According to r²SCAN, Rh5Ga2Sb (space group No. 55) has a N(EF) including spin-orbit coupling of 0.74 per eV per atom.
According to r²SCAN, CaAg4ZnGa2 (space group No. 166) has a Drude plasma frequency of 6.18 eV, a square root of the mean-square Fermi velocity of 9.30 ×10⁵ m/s, a product of electrical resistivity ρ and carrier mean free path λ of 12.3 ×10⁻¹⁶ Ω m², an ωp,min of 4.81 eV, a maximum plasma frequency of 6.77 eV and a product of bulk resistivity and mean free path (ρ0λ) along the optimal axis of 10.5 ×10⁻¹⁶ Ω m².
At the r²SCAN level, LaAgAl2Si (space group No. 107) shows an absorptive part of the interband relative permittivity at 0.5 eV of 89, an absorptive part of the interband relative permittivity at 0.75 eV of 39, an absorptive part of the interband relative permittivity at 1 eV of 34, an absorptive part of the interband relative permittivity at 1.25 eV of 31, an absorptive part of the interband relative permittivity at 1.5 eV of 24 and an absorptive part of the interband relative permittivity at 2 eV of 21.
At the r²SCAN level, La2Ni2Sn (space group No. 65) shows a bulk modulus B0 of 70 GPa.
According to r2SCAN+U+rVV10, Cu2FeI4 (space group I-42m) has a me* of 12.00 m_e.
At the r2SCAN+rVV10 level, C15H14BrN3O2S (space group P-1) shows an average volume per atom of 10.3 Å3/atom.
At the r²SCAN level, Na3Zn2PtO6 (space group No. 12) shows a μ0M of 0.090 T and a spin polarization ratio at the Fermi level of -97 %.
At the r2SCAN+rVV10 level, Mg2In3Bi2 (space group C2/m) shows an enthalpy of formation of -0.04 eV/atom.